- one Rh atom on free-standing monolayer graphene with a V2 defect singly H-terminated at all 4 rim sites: HSE06+rVV10 on r²SCAN+rVV10 geometries (remark: not checked against measurements; leaving the opening costs more) out-of-plane migration barrier through the layer, starting at the deepest site 0.88 eV
- one Ga atom on defect-free freestanding single-layer 1T-PtS2: HSE06+rVV10 on r²SCAN+rVV10 geometries (remark: not checked against measurements) out-of-plane migration barrier through the layer, starting at the deepest site 3.54 eV
- Pd single atom on defective free-standing 1H-MoS2 monolayer with one missing Mo atom: RPBE on r²SCAN+rVV10 geometries (remark: not checked against measurements; leaving the opening costs more) out-of-plane migration barrier through the layer, starting at the deepest site 0.34 eV
- Bi single atom on defective free-standing 1H-MoTe2 monolayer with one missing Mo atom: HSE06+rVV10 on r²SCAN+rVV10 geometries (remark: not checked against measurements; leaving the opening costs more) out-of-plane migration barrier through the layer, starting at the deepest site 2.33 eV